Calculated properties

formula; symmetry; system; functional; result
monoclinic NaO3Os; P21/m, #11; -; DFT-r2SCAN; "calculated density 7.99 g/cm^3; E_hull (compound itself excluded from the hull) 6 meV/atom; cohesion energy 4.98 eV atom⁻¹"
orthorhombic BPd2Pt; C2221, #20; (100) surface plane; DFT-r2SCAN; "r²SCAN adsorption energy of H -0.50 eV; r²SCAN adsorption energy of S -1.38 eV; difference in adsorption energies (H minus S) at the r²SCAN level 0.88 eV"
Ba2HfZrN4; I-4; -; DFT-r2SCAN; net magnetization 0.0 μB per atom
L1₁-ordered CuPt; -; -; DFT-r2SCAN; "elastic shear modulus 82 GPa; Young's modulus E 219 GPa"
rhombohedral As4Cs2Sc5Te6Th3; R-3m, #166; compare: mixture; DFT-PBEsol; "V_PBEsol 28.25 Å³/atom; energy of formation ΔE_f (GGA-PBEsol) -1.293 eV atom⁻¹"
triclinic Ca2Ge4O9; P-1, #2; -; DFT-r2SCAN; theoretical direct gap E_g^dir 3.86 eV
cubic GeO6Sr2Ti; Fm-3m, #225; -; DFT-HSE06; volume per atom 11 Å³/atom
monoclinic Ca2O10RbTa3; P21/c, #14; -; DFT-r2SCAN; bulk modulus B 90 GPa
CaBe(PO4)(OH); P21/c; -; DFT-r2SCAN; bulk modulus B 94 GPa
rhombohedral Fe3Nb3Si2; R-3m, #166; -; DFT-r2SCAN; "calculated density 7.46 g/cm^3; E_hull (compound itself excluded from the hull) 136 meV/atom; cohesion energy 5.67 eV atom⁻¹; density of states at the Fermi level 0.58 per eV per atom"
orthorhombic CoNbSi; Pnma, #62; (101) surface plane; RPBE; non-dissociative N2 adsorption energy with the RPBE functional -0.66 eV
trigonal CuGaMgS4Sr; P31, #144; -; DFT-r2SCAN; bulk modulus B 57 GPa
tetragonal CLa3Li2; I4/mmm, #139; -; DFT-r2SCAN; volume per atom 28 Å³/atom
Li3InV2O8; C2/m; -; G0W0@r²SCAN; "smallest direct energy gap from single-shot GW with r²SCAN orbitals and eigenvalues 5.65 eV; offset of the smallest direct gap above the band gap in G0W0 starting from r2SCAN 0.07 eV"
monoclinic Hf3N40NbZn19Zr16; Cm, #8; -; DFT-r2SCAN; net magnetization 0.0 μB per atom
trigonal ordered Mg0.5Zn0.5O; P3m1, #156; -; DFT-HSE06; E_f -2.1 eV atom⁻¹